magnesium telluromolybdate (P2_12_12) by r2SCAN+rVV10 → modulus of rigidity 37 GPa, Young's modulus (Y) 94 GPa
AcSc14Te15 (P63/mcm) by r2SCAN+rVV10 → density ρ 5.83 g/cm3, energy relative to competing phases 37 meV atom⁻¹, atomization energy per atom 4.67 eV atom⁻¹, DOS(EF) 0.69 per eV per atom
pyrochlore gadolinium hafnate by HSE06, on the structure from r2SCAN, of the electrons alone, at long wavelengths → refractive index anisotropy (Δn) 0.000, n 2.014
Ni5RuPt5Cu (Pmmm) by r²SCAN → bulk modulus B0 228 GPa
Mn2Co5Si12 (P4/mmm) by r²SCAN → ΔHf -0.3 eV atom⁻¹
ordered Sn0.75Ge0.25Se (Pm) by r2SCAN+rVV10 → mean atomic volume 26 Å³ per atom
Cu7S4 (P1) by r²SCAN → modulus of rigidity 19 GPa, Young's modulus (Y) 52 GPa
P15S2 (P-1) by r2SCAN+rVV10 → exfoliation energy 23.4 meV/Å^2
ordered Hg0.5Cd0.5Te0.2S0.8 (P2_1) by r2SCAN+rVV10 → ΔHf -0.5 eV atom⁻¹
ordered BaHf0.5Ti0.5S3 (P3m1) by r2SCAN+rVV10 → net magnetic moment μ 0.0 μB/atom
ordered BeGe0.5Si0.5N2 (Pmc2_1) by r²SCAN → density ρ 4.14 g/cm3, energy relative to competing phases 3 meV atom⁻¹, atomization energy per atom 5.47 eV atom⁻¹
NaBi7Cu7RuO8Se8 (Pm) by HSEsol (remark: the magnetic order is undecided) → maximum local moment m_max 2.46 Bohr magnetons, saturation magnetisation μ_0M_s 0.00 T